MnFe2Ni3 (P4/nmm), (100) surface, 3.5 Å film
functional: r²SCAN
net magnetic moment μ: 2.14 Bohr magnetons per atom

La3B2N4, (100) film, about 7 Å thick, with Ce for the outermost La
functional: GGA-PBEsol
net magnetic moment μ: 0.02 Bohr magnetons per atom

NiCo2, (001) slab, roughly 10 Å in thickness, a {100} face of the cubic parent, outermost cobalt substituted with ruthenium
functional: GGA-PBEsol
net magnetic moment μ: 1.29 Bohr magnetons per atom

AlCo4Mn2Si (C2/m)
functional: GGA-PBEsol
net magnetic moment μ: 1.12 Bohr magnetons per atom

VNb2Se4 (C2/m), (010) face, 8.6 Å thin film
functional: BEEF-vdW
remark: not the ground state
net magnetic moment μ: 0.40 Bohr magnetons per atom

Cr2MnAg2S6 (C2/m), (010) face, 15.4 Å thin film
functional: TASK
net magnetic moment μ: 0.82 Bohr magnetons per atom

PtB, (100) film, about 8 Å thick, with Co for the outermost Pt
functional: GGA-PBEsol
net magnetic moment μ: 0.30 Bohr magnetons per atom

Fe4Al3, (001) film, about 10 Å thick ({100} on the underlying cubic axes)
functional: WC
net magnetic moment μ: 1.10 Bohr magnetons per atom

VNbLi2Se4 (P-6m2), (11-20) face, 3.4 Å thin film
functional: HSE
remark: doubtful
net magnetic moment μ: 0.25 Bohr magnetons per atom

Zn2NiPd3 (Cmmm), (010) face, 6.3 Å thin film
functional: HSE
net magnetic moment μ: 0.18 Bohr magnetons per atom

SmSeO3Cl (Pnma), (010) face, 7.1 Å thin film
functional: GGA-PBEsol
net magnetic moment μ: 0.83 Bohr magnetons per atom

K2NaCrH6 (Fm-3m)
functional: GGA-PBEsol
net magnetic moment μ: 0.30 Bohr magnetons per atom

Pd3VTi4 (P4/mmm), (110) face, 10.2 Å thin film
functional: DFT-LDA
net magnetic moment μ: 0.21 Bohr magnetons per atom

B1 neptunium antimonide
functional: HSE
net magnetic moment μ: 1.97 Bohr magnetons per atom

copper germanate (P21/c)
functional: HSE
remark: doubtful: two programs disagree under PBEsol
net magnetic moment μ: 0.20 Bohr magnetons per atom

Fe2Sr2BaO6 (I4/mmm)
functional: GGA-PBEsol
remark: not the ground state
net magnetic moment μ: 0.76 Bohr magnetons per atom

NiFe5 (C2/m), (010) face, 14.6 Å thin film
functional: r²SCAN
remark: not the ground state
net magnetic moment μ: 2.36 Bohr magnetons per atom

IrNi3 (P4/mmm)
functional: HISS
remark: doubtful: the cells may be in different spin or electronic states, so their differences needn't come from the stated change
net magnetic moment μ: 0.95 Bohr magnetons per atom

NiRb2Cl5 (I4mm), (100) face, 14.1 Å thin film
functional: GGA-PBEsol
net magnetic moment μ: 0.12 Bohr magnetons per atom

Cu2MoBr6 (R-3), sheet, 1 layer
functional: PBEsol+SOC
net magnetic moment μ: 0.22 Bohr magnetons per atom

InCrO3 (Pnma), (100) surface, 5.4 Å film
functional: GGA-PBEsol
remark: not the ground state
net magnetic moment μ: 0.59 Bohr magnetons per atom

AuRhAg2 (Cmmm)
functional: AM05
net magnetic moment μ: 0.14 Bohr magnetons per atom

EuLi2GeS4 (I-42m), (100) face, 16.2 Å thin film
functional: r²SCAN
net magnetic moment μ: 0.88 Bohr magnetons per atom

AgCu5Ti4 (Cmmm)
functional: HSE
net magnetic moment μ: 0.34 Bohr magnetons per atom